Calculated properties

With DFT (r2SCAN), we obtain for Sc2N(0001) surface [R-3m, rhombohedral] an E_surf of 1.48 J m-2.
Calculations on the (110) surface of MgW2N4 [Pnnm] with DFT (r2SCAN) yield an E_surf of 1.38 J m-2.
Calculations on the (001) surface of Cs3SbO [P-4m2] with DFT (r2SCAN) (remark: perhaps lowered by a distortion) yield an E_surf of 0.19 J m-2.
With DFT (r2SCAN), we obtain for BaCaPd4Si4(021) surface [C2, monoclinic] an E_surf of 1.02 J m-2.